Calculated properties

crystal; space group; system; method; remark; spin density integrated over the atom's Voronoi cell [electrons]
monoclinic HfO2; P21/c; Ti on Hf's site next to interstitial F, charge -2, spin 1/2, about C1 symmetry, nucleus: Hf with 7 O at 2.06 to 2.24 Å, 3.37 Å from the atom with the most spin; PBEsol on HSE06 geometries; -; 0.009
Si; -; (V_Si + Bi_Si) complex, charge +1, spin 1, about Cs symmetry, nucleus: Si with 4 Si at 2.35 to 2.36 Å, 3.82 Å from the atom with the most spin, mean of 4 alike; DD-PBE0 on HSE06 geometries; the ground state is unsure; 0.030
4H-SiC; P6₃mc, hexagonal; Hg_Si, 4H polytype, charge 0, spin 1, on the hexagonal site of Si, about Cs symmetry, nucleus: Hg with 4 C at 2.12 to 2.21 Å, part of the defect, 2.21 Å from the atom with the most spin; DD-PBE0 on HSE06 geometries; -; 0.210
alpha-quartz SiO₂; P3₂21, trigonal; (Zr_Si + B_Si) complex, charge 0, spin 1/2, about C1 symmetry, nucleus: Si with 4 O at 1.60 to 1.61 Å, 4.3 Å from the atom with the most spin; r2SCAN on HSE06 geometries; -; 0.001
HfZrO4; Pc; W on Hf's site, polar orthorhombic phase, Hf and Zr in alternate (001) planes, charge -2, spin 1, about C1 symmetry, nucleus: O with 2 Zr at 1.99 to 2.10 Å and 1 W at 2.07 Å, 2.07 Å from the atom with the most spin; r2SCAN on HSE06 geometries; this charge is never the stable one; 0.087
monoclinic ZrO₂; P2₁/c, monoclinic; (Nb_Zr + La_Zr) complex, charge -1, spin 1/2, about C1 symmetry, nucleus: Zr with 7 O at 2.06 to 2.27 Å, 3.4 Å from the atom with the most spin; DD-PBE0 on HSE06 geometries; -; 0.008